monoclinic HfO2 (P21/c), Te on O's site, on the O site with 4 Hf neighbours at a mean 2.20 Å, net spin 0 μB at charge +6 and 1 μB at charge +5 / DD-r²SCAN (remark: it has rearranged away from the named sites; one charge is never the lowest (negative U); an unsure charge correction; such values missed their lab check) / vertical transition energy for radiative electron capture, initial charge state +6 2.61 eV
beta-silicon nitride, Re dopant on a Si site, net spin 2 μB at charge +1 and 1 μB at charge 0 / r²SCAN (remark: such energies were too low in their lab check) / vertical transition energy for radiative electron capture, initial charge state +1 2.68 eV / vertical photoionisation energy for electron release from charge state 0 3.89 eV / vertical emission energy for recombination of a valence band hole with the defect in charge state 0 1.10 eV / vertical photoionization energy for hole emission from charge state +1 2.30 eV